Computed values

Compound & Space group & Functional & Calculated widest gap near the Fermi level [eV] & Calculated gap between filled and empty levels [eV] \\
\hline
ordered Sn$_{0.5}$Si$_{0.5}$O$_2$ & C222$_1$, #20 & HSE & 4.734 & 4.734 \\